Computed values

As2GaIn3Sb2 (Amm2) by r2SCAN → elastic Debye temperature 233.8 K
InGa3AlSb5 (Cm) by PET-OMat-S (machine-learned potential) → elastic Debye temperature 231.8 K
Sn3CdTe4 (Cmmm) by PBEsol → elastic Debye temperature 194.5 K
Cu6GeZn5 (P2/m) by PBEsol → elastic Debye temperature 334.6 K